DFT results

With DFT-r2SCAN, we obtain for a vacancy of Si next to interstitial F in diamond cubic Si (Fd-3m) (net spin 0 μB at charge +1 and 1 μB at charge 0) (remark: the carrier changes its orbital on the way; such barriers missed their lab check, and real ones can be far lower) a classical capture barrier from the configuration-coordinate curves (hole capture at charge 0) of 0.00 eV.
Calculations on Ga-site Li in beta-gallium oxide (on Ga bonded to 4 O at 1.84 Å on average, magnetization 1 μB per cell at charge -1 and 0 μB per cell at charge -2, not the lowest-energy form at charge -2) with DD-r2SCAN (remark: the host also self-traps holes; from an extrapolated curve; such barriers missed their lab check, and real ones can be far lower) yield a classical capture barrier from the configuration-coordinate curves (hole capture at charge -2) of 0.43 eV.
Calculations on Si-site Ag in 4H-silicon carbide (P63mc, #186) (at the h site of Si, total magnetic moment 1 μ_B for q = -2 and 0 μ_B for q = -3, metastable configuration for q = -3) with DFT-HSE06 (remark: such barriers missed their lab check, and real ones can be far lower) yield a classical capture barrier from the configuration-coordinate curves (electron capture at charge -2) of 0.11 eV and a Marcus capture barrier (electron capture at charge -2) of 0.12 eV.
Calculations on O-site P in monoclinic hafnium oxide (on O bonded to 4 Hf at 2.20 Å on average, magnetization 0 μB per cell at charge +3 and 1 μB per cell at charge +2, not the lowest-energy form at charge +2) with DFT-r2SCAN (remark: it has rearranged away from the named sites; one charge is never the lowest (negative U); from an extrapolated curve; such barriers missed their lab check, and real ones can be far lower) yield a classical capture barrier from the configuration-coordinate curves (electron capture at charge +3) of 0.00 eV and a Marcus capture barrier (electron capture at charge +3) of 0.00 eV.
Calculations on C on Si's site next to a vacancy of Si in zinc-blende SiGe (F-43m) (an ordered alloy, net spin 1 μB at charge -1 and 0 μB at charge -2) with DFT-HSE06 (remark: the spin is unsure; the same atoms are lower as another defect; a lower electronic state was found; such barriers missed their lab check, and real ones can be far lower) yield a classical capture barrier from the configuration-coordinate curves (electron capture at charge -1) of 0.09 eV, a Marcus capture barrier (electron capture at charge -1) of 0.11 eV and a Marcus capture barrier (hole capture at charge -2) of 0.67 eV.
With DFT-HSE06, we obtain for a vacancy of O in monoclinic ZrO2 (P21/c) (on the O site with 3 Zr neighbours at a mean 2.09 Å, net spin 0 μB at charge +2 and 1 μB at charge +1) (remark: the host also self-traps holes; such barriers missed their lab check, and real ones can be far lower) a classical capture barrier from the configuration-coordinate curves (hole capture at charge +1) of 1.66 eV and a Marcus capture barrier (hole capture at charge +1) of 1.47 eV.
Calculations on a defect pair of a Si vacancy and a N vacancy in β-silicon nitride (3-fold Si-coordinated N site, mean distance 1.73 Å, total magnetic moment 3 μB for q = +2 and 2 μB for q = +1) with HISS (remark: the same atoms are lower as another defect; the spin is unsure; a real capture probably passes through an excited state; such barriers missed their lab check, and real ones can be far lower) yield a classical capture barrier from the configuration-coordinate curves (hole capture at charge +1) of 0.00 eV and a Marcus capture barrier (hole capture at charge +1) of 0.00 eV.
With DD-r2SCAN, we obtain for O-site P in alpha-quartz silica (P3221, #154) (spin-polarized, total moment 1 μB at charge state 0 and 0 μB at charge state -1) (remark: such barriers missed their lab check, and real ones can be far lower) a classical capture barrier from the configuration-coordinate curves (electron capture at charge 0) of 2.03 eV and a Marcus capture barrier (electron capture at charge 0) of 1.92 eV.
Calculations on interstitial H in wurtzite GaN (P63mc) (net spin 1 μB at charge 0 and 0 μB at charge -1) with DFT-r2SCAN (remark: one charge is never the lowest (negative U); such barriers missed their lab check, and real ones can be far lower) yield a classical capture barrier from the configuration-coordinate curves (electron capture at charge 0) of 0.00 eV, a Marcus capture barrier (electron capture at charge 0) of 0.00 eV and a Marcus capture barrier (hole capture at charge -1) of 0.12 eV.
With DFT-r2SCAN, we obtain for Be on Al's site next to a vacancy of Al in wurtzite AlN (P63mc) (net spin 0 μB at charge 0 and 1 μB at charge -1) (remark: the spin is unsure; may be a broken-symmetry spin state; such barriers missed their lab check, and real ones can be far lower) a classical capture barrier from the configuration-coordinate curves (hole capture at charge -1) of 0.11 eV and a Marcus capture barrier (hole capture at charge -1) of 0.11 eV.
Calculations on interstitial N in InGaZnO4 (IGZO) (P2/m, #10) (cation-ordered structure, total magnetic moment 1 μB for q = +2 and 2 μB for q = +1, metastable configuration at q = +2) with DFT-r2SCAN (remark: one charge is never the lowest (negative U); one charge would lose its carrier to a band; from an extrapolated curve; such barriers missed their lab check, and real ones can be far lower) yield a classical capture barrier from the configuration-coordinate curves (electron capture at charge +2) of 0.01 eV, a Marcus capture barrier (electron capture at charge +2) of 0.03 eV, a classical capture barrier from the configuration-coordinate curves (hole capture at charge +1) of 0.50 eV and a Marcus capture barrier (hole capture at charge +1) of 0.43 eV.